First-principles data

* CsCl-type ruthenium monosilicide, Ca-for-Ru substitution, 1/16 substitution: DFT-HSE06 substitution energy E_sub 5.43 eV
* monoclinic Zn2Cd5Se7 (space group #8), P-for-Se substitution (site 1 of 7), 1/21 substitution: DFT-HSE06 substitution energy E_sub 2.55 eV
* Hg2CuTi-type CoMn2Ge, Sb-for-Ge substitution, 1/8 substitution: PET-OMat-S (machine-learned potential) substitution energy E_sub 1.05 eV
* tetragonal Sn2ZnHgSb4 (space group #82), In-for-Sn substitution (site 2 of 2), 1/8 substitution: DFT-HSE06 substitution energy E_sub -0.01 eV
* tetragonal Cs2GeClBr5 (space group #107), Sn-for-Ge substitution, 1/4 substitution: DFT-r2SCAN substitution energy E_sub -1.33 eV
* rhombohedral Ru2BiScO6 (space group #146), Mg-for-Sc substitution, 1/4 substitution: DFT-r2SCAN substitution energy E_sub 2.57 eV
* tetragonal CoTa2 (space group #140), Ir-for-Co substitution, 1/8 substitution: DFT (LDA) (remark: doubtful: it includes the strain energy of another functional's geometry) substitution energy E_sub -0.31 eV
* trigonal Bi2VZr3Hf3 (space group #157), Ta-for-Zr substitution, 1/9 substitution: PET-MAD-S 1.6 (machine-learned potential) substitution energy E_sub 1.63 eV